When an O atom (bonded to 2 In and 1 Zn; 3.04 Å from the defect) (the lower in coupling of 2 such) at an O vacancy holding one H (charge +1; as H on metal; the missing O was bonded to 3 In and 1 Zn; nearest metals In at 1.8 Å, In at 2.5 Å, In at 2.8 Å, In at 2.9 Å and Zn at 3.0 Å) in a-InGaZnO4 at a low density of 5.53 g/cm³ is calculated with HSE06 on r2SCAN geometries (remark: such values missed their lab check; a learned potential made the glass), the C_Q(¹⁷O) is 5.59 MHz.